First-principles data

When Pd2AuAg in Pmm2 is calculated with EAM (force field), the lowest zone-center optical phonon frequency (negative if imaginary) is 66.60 1/cm.

We ran r²SCAN on BiMn$_2$SbO$_6$ in R3 and found that its net spin moment is 0.80 Bohr magnetons per atom.